Simulation summary

When Cl substituting for Si at the Σ3 (112)[1-10] symmetric tilt grain boundary in fluorite CoSi2 (one solute atom per 1.04 nm²) is calculated with DFT-r2SCAN (remark: not checked against measurements), the solute segregation energy to the energetically preferred site from a substitutional site in bulk CoSi₂ (negative if bound) is -1.17 eV.

When Sb replacing Si at the coincidence-lattice interface between Si-terminated CoSi₂(111) and N-terminated TaN(0001) in the WC structure (substituting on the most compressed Si site, one solute atom per 0.86 nm², matched at 7:12 surface cells, rotated by 10.9°, TaN strained by -2.2% and -2.2%) is calculated with DFT-r2SCAN (remark: not checked against measurements; an idealized interface, with no sites tried inside the TaN; a lower structure may exist; the clean interface may be only metastable; the solute relaxes over 1 Å off that site), the E_seg relative to a substitutional site in bulk CoSi₂ (negative if bound) is 0.80 eV.